First-principles data

A neutral Ti vacancy (site 1 of 3) in Ti4VO8 (space group C2/m) (26-atom cell) was studied in GAM (remark: doubtful), where its total magnetic moment per cell equals 4.004 μB.